Calculated properties

1. orthorhombic BaCuO$_{3}$Sr (Pmmm, No. 47), superlattice with 1/1 periodicity: HSE06 DOS within ~0.4 eV of E$_{F}$ 0.106 states/eV per atom, DOS spin polarization near E$_{F}$ 25.28 %
2. tetragonal PdTa (P4/nmm, No. 129): HSE12+SOC DOS within ~0.4 eV of E$_{F}$ 0.350 states/eV per atom
3. monoclinic CuPdSe$_{2}$Te$_{2}$ (P2/m, No. 10), superlattice with 1/1 periodicity: rSCAN DOS within ~0.4 eV of E$_{F}$ 0.518 states/eV per atom
4. triclinic AgAl$_{2}$Au (P$\bar{1}$, No. 2), superlattice with 2/2 periodicity: PBEsol DOS within ~0.4 eV of E$_{F}$ 0.219 states/eV per atom
5. HfTiNi3CuGa2 (P3m1), 2 + 2 superlattice: PBEsol DOS within ~0.4 eV of E$_{F}$ 0.561 states/eV per atom
6. orthorhombic AgCuPd$_{3}$Sb (Pmma, No. 51), superlattice with 2/2 periodicity: vdW-DF2 DOS within ~0.4 eV of E$_{F}$ 0.407 states/eV per atom
7. cubic platinum digermanide (Fm$\bar{3}$m, No. 225): SCAN DOS within ~0.4 eV of E$_{F}$ 0.387 states/eV per atom
8. tetragonal CrMnTi (I4mm, No. 107): SCAN DOS within ~0.4 eV of E$_{F}$ 0.615 states/eV per atom
9. MoSi2-type AlAu$_{2}$ (I4/mmm, No. 139): HSE06 DOS within ~0.4 eV of E$_{F}$ 0.203 states/eV per atom, Hill-averaged shear modulus G$_{H}$ 31.79 GPa, Young's modulus E in the Hill approximation 88.86 GPa, elastic modulus C$_{11}$ 160.8 GPa, elastic modulus C$_{12}$ 133.4 GPa, elastic modulus C$_{13}$ 128.0 GPa
10. Sc2TeSe (R3m): r2SCAN DOS within ~0.4 eV of E$_{F}$ 0.450 states/eV per atom
11. orthorhombic Au$_{2}$V (Immm, No. 71): LDA DOS within ~0.4 eV of E$_{F}$ 1.133 states/eV per atom, DOS spin polarization near E$_{F}$ 52.25 %, largest single-site spin moment (m$_{max}$) 1.301 μ_B
12. triclinic AlGe$_{2}$Ni$_{2}$Si (P1, No. 1): SG4 DOS within ~0.4 eV of E$_{F}$ 0.253 states/eV per atom
13. orthorhombic CdPRu$_{2}$ (Cmcm, No. 63): BEEF-vdW DOS within ~0.4 eV of E$_{F}$ 0.667 states/eV per atom
14. rhombohedral NbS$_{4}$W (R$\bar{3}$m, No. 166), superlattice with 1/1 periodicity: mTASK DOS within ~0.4 eV of E$_{F}$ 0.387 states/eV per atom
15. tetragonal TaTi (P4/nmm, No. 129), superlattice with 4/4 periodicity: PBEsol DOS within ~0.4 eV of E$_{F}$ 1.759 states/eV per atom
16. A15 PtV$_{3}$ (Pm$\bar{3}$n, No. 223): rev-vdW-DF2 DOS within ~0.4 eV of E$_{F}$ 1.245 states/eV per atom
17. monoclinic Nb$_{4}$S$_{3}$Se$_{3}$ (Pm, No. 6), superlattice with 1/1 periodicity: r2SCAN (remark: doubtful: the cell's symmetry or starting geometry may have kept it from a lower structure) DOS within ~0.4 eV of E$_{F}$ 0.462 states/eV per atom
18. orthorhombic Cu$_{4}$Ge$_{2}$S$_{3}$Se$_{3}$ (Pmm2, No. 25), superlattice with 1/1 periodicity: PBEsol DOS within ~0.4 eV of E$_{F}$ 0.176 states/eV per atom
19. monoclinic GeSiTaV$_{2}$Zr (Pm, No. 6), superlattice with 2/2 periodicity: PBEsol DOS within ~0.4 eV of E$_{F}$ 0.499 states/eV per atom
20. rhombohedral As$_{2}$Cu$_{2}$GeS$_{2}$Si (R3m, No. 160), superlattice with 2/2 periodicity: LDA DOS within ~0.4 eV of E$_{F}$ 0.083 states/eV per atom
21. cubic Fe$_{2}$SiV (F$\bar{4}$3m, No. 216): PBEsol (remark: doubtful) DOS within ~0.4 eV of E$_{F}$ 0.788 states/eV per atom, DOS spin polarization near E$_{F}$ -21.37 %, largest single-site spin moment (m$_{max}$) 2.147 μ_B
22. Hf2Ru2SiGe (P-6m2), 2 + 2 superlattice: AM05 DOS within ~0.4 eV of E$_{F}$ 0.658 states/eV per atom
23. tetragonal Ba$_{2}$BiN$_{6}$Sc (P4/mmm, No. 123), superlattice with 1/1 periodicity: r2SCAN DOS within ~0.4 eV of E$_{F}$ 1.000 states/eV per atom
24. orthorhombic IrV: rev-vdW-DF2 DOS within ~0.4 eV of E$_{F}$ 0.733 states/eV per atom
25. tetragonal AlFe$_{3}$Ge$_{2}$ (P4/mmm, No. 123): TASK DOS within ~0.4 eV of E$_{F}$ 0.644 states/eV per atom
26. orthorhombic Co$_{2}$Fe$_{4}$MnNi (Pmmm, No. 47), superlattice with 1/1 periodicity: LDA (remark: doubtful) DOS within ~0.4 eV of E$_{F}$ 1.449 states/eV per atom, DOS spin polarization near E$_{F}$ 6.36 %, largest single-site spin moment (m$_{max}$) 1.781 μ_B
27. tetragonal AlCr$_{2}$Mn$_{3}$ (P4/mmm, No. 123): PBEsol DOS within ~0.4 eV of E$_{F}$ 0.888 states/eV per atom
28. monoclinic GePd$_{2}$SiTi$_{2}$ (P2$_{1}$/m, No. 11), superlattice with 2/2 periodicity: r2SCAN (remark: doubtful: the average over energy may be far from the value at the Fermi level itself, and can even change the other way) DOS within ~0.4 eV of E$_{F}$ 0.409 states/eV per atom
29. tetragonal Cu$_{2}$GeP$_{2}$SiZr$_{2}$ (P$\bar{4}$m2, No. 115), superlattice with 1/1 periodicity: HSE06 DOS within ~0.4 eV of E$_{F}$ 0.126 states/eV per atom
30. orthorhombic Ge$_{4}$MoV (Cmmm, No. 65), superlattice with 1/1 periodicity: HSE06 DOS within ~0.4 eV of E$_{F}$ 0.309 states/eV per atom
31. trigonal CNbTi (P$\bar{3}$m1, No. 164), superlattice with 2/2 periodicity: r2SCAN DOS within ~0.4 eV of E$_{F}$ 0.734 states/eV per atom
32. rhombohedral niobium(IV) selenide (R$\bar{3}$m, No. 166): LDA DOS within ~0.4 eV of E$_{F}$ 0.545 states/eV per atom